Calculations on a (110) slab of CrZn$_{4}$ (I4/m, No. 87) (4.2 Å thick film) with r²SCAN yield a surface energy per unit area of 1.10 J m⁻². Calculations on the (111) surface of delta-TiH2 (Fm-3m) (12.6 Å film) with PBEsol yield a surface energy per unit area of 1.54 J m⁻². Calculations on a (10$\bar{1}$1) slab of Ga$_{2}$Al$_{3}$ (R$\bar{3}$m, No. 166) (10.0 Å thick film) with vdW-DF-C09 (remark: doubtful: it includes the strain energy of another functional's geometry) yield a surface energy per unit area of 0.98 J m⁻². Calculations on a (010) slab of Na$_{4}$LiI$_{5}$ (Immm, No. 71) (12.7 Å thick film) with HSE06 yield a surface energy per unit area of 0.08 J m⁻². With PBEsol, we obtain for a (11$\bar{2}$0) slab of Ni$_{2}$In$_{3}$ (P$\bar{3}$m1, No. 164) (4.4 Å thick film) a surface energy per unit area of 1.10 J m⁻². Calculations on a (100) slab of HgZn$_{4}$S$_{3}$Se$_{2}$ (Imm2, No. 44) (7.9 Å thick film) with HSE06 yield a surface energy per unit area of 0.35 J m⁻². Calculations on a (11$\bar{2}$0) slab of Sn$_{2}$Ge$_{3}$SeTe$_{4}$ (R3m, No. 160) (6.4 Å thick film) with rev-vdW-DF2 (remark: doubtful: it includes the strain energy of another functional's geometry) yield a surface energy per unit area of 0.50 J m⁻². With HSE12s, we obtain for a (001) slab of BaCu$_{2}$Se$_{2}$ (Pnma, No. 62) (21.3 Å thick film) (remark: doubtful: it includes the strain energy of another functional's geometry) a surface energy per unit area of 0.68 J m⁻². Calculations on a (100) slab of In$_{3}$Se$_{2}$ (Fdd2, No. 43) (6.1 Å thick film) with HSEsol (remark: doubtful: it includes the strain energy of another functional's geometry) yield a surface energy per unit area of 0.28 J m⁻². With r²SCAN, we obtain for a (001) slab of BeP$_{2}$ (P4$_{1}$2$_{1}$2, No. 92) (17.0 Å thick film) a surface energy per unit area of 0.81 J m⁻². With PBEsol, we obtain for the (001) surface of Pb3Sn2Se5 (Immm) (10.7 Å film) a surface energy per unit area of 0.52 J m⁻². Calculations on the (0001) surface of Ag3Te (P63/mmc) (9.5 Å film) with r²SCAN yield a surface energy per unit area of 0.62 J m⁻². With EAM (force field), we obtain for the (100) surface of CoNi3Al3 (Imm2) (5.3 Å film) a surface energy per unit area of 2.29 J m⁻². Calculations on a (100) slab of Ga$_{2}$Al$_{3}$O$_{8}$ (C2/m, No. 12) (9.0 Å thick film) with HISS (remark: doubtful: it includes the strain energy of another functional's geometry) yield a surface energy per unit area of 1.16 J m⁻². Calculations on a (111) slab of AuCu3-type YPd$_{3}$ (4.7 Å thick film) with MS1 (remark: doubtful: it includes the strain energy of another functional's geometry) yield a surface energy per unit area of 1.40 J m⁻². Calculations on a (100) slab of Pd$_{2}$CuIn (I4/mmm, No. 139) (10.1 Å thick film) with optB88-vdW (remark: doubtful: it includes the strain energy of another functional's geometry) yield a surface energy per unit area of 1.41 J m⁻². Calculations on the (001) surface of Sc5CN4 (I4/m) (9.0 Å film) with HSE06 (remark: doubtful: it includes the strain energy of another functional's geometry) yield a surface energy per unit area of 1.38 J m⁻². With PBEsol, we obtain for a (110) slab of NbCoNiAl (F$\bar{4}$3m, No. 216) (10.4 Å thick film) a surface energy per unit area of 2.11 J m⁻². Calculations on a (010) slab of SrCa$_{5}$Zn$_{6}$ (Cmmm, No. 65) (7.8 Å thick film) with rev-vdW-DF2 (remark: doubtful: it includes the strain energy of another functional's geometry) yield a surface energy per unit area of 0.80 J m⁻². With HSE06, we obtain for a (100) slab of K$_{2}$NaTiOF$_{5}$ (I4mm, No. 107) (11.7 Å thick film) a surface energy per unit area of 0.39 J m⁻². With r²SCAN, we obtain for the (100) surface of Al5PSb4 (I-4) (14.2 Å film) (remark: doubtful: it includes the strain energy of another functional's geometry) a surface energy per unit area of 1.15 J m⁻². With r²SCAN, we obtain for a (001) slab of BaIn$_{4}$Bi$_{2}$ (P4$_{2}$/mnm, No. 136) (8.0 Å thick film) a surface energy per unit area of 0.25 J m⁻². With PET-MAD-S 1.6 (machine-learned potential), we obtain for a (11$\bar{2}$0) slab of YZr$_{3}$C$_{2}$S$_{2}$ (P3m1, No. 156) (8.6 Å thick film) a surface energy per unit area of 2.09 J m⁻². Calculations on a (100) slab of ZrNiSi (Imm2, No. 44) (9.8 Å thick film) with r²SCAN yield a surface energy per unit area of 2.35 J m⁻². With r²SCAN+rVV10, we obtain for a (110) slab of TiRhCoZn (F$\bar{4}$3m, No. 216) (6.2 Å thick film) a surface energy per unit area of 2.60 J m⁻². Calculations on a (010) slab of MnPt$_{6}$Zn$_{5}$ (Cmmm, No. 65) (6.0 Å thick film) with PBEsol (remark: not the ground state) yield a surface energy per unit area of 1.82 J m⁻². Calculations on the (100) surface of FePt2Ni (I-4m2) (5.6 Å film) with EAM (force field) yield a surface energy per unit area of 2.53 J m⁻². With LDA, we obtain for a (100) slab of Cd$_{5}$Se$_{3}$Te$_{2}$ (I$\bar{4}$m2, No. 119) (6.6 Å thick film) (remark: doubtful: it includes the strain energy of another functional's geometry) a surface energy per unit area of 0.40 J m⁻². With PET-OMat-S (machine-learned potential), we obtain for a (010) slab of Nb$_{5}$TiC$_{6}$ (C2/m, No. 12) (9.4 Å thick film) a surface energy per unit area of 2.92 J m⁻². With HSE06, we obtain for a (100) slab of Sc$_{2}$Mn$_{2}$CSi$_{2}$ (I4/mmm, No. 139) (5.7 Å thick film) (remark: doubtful: it includes the strain energy of another functional's geometry) a surface energy per unit area of 1.84 J m⁻². Calculations on a (11$\bar{2}$0) slab of K$_{6}$AsBi (P$\bar{6}$m2, No. 187) (11.9 Å thick film) with PET-OMat-S (machine-learned potential) yield a surface energy per unit area of 0.17 J m⁻². With HISS, we obtain for the (010) surface of Sr3Al2Ge2 (Immm) (12.0 Å film) (remark: doubtful: it includes the strain energy of another functional's geometry) a surface energy per unit area of 0.87 J m⁻².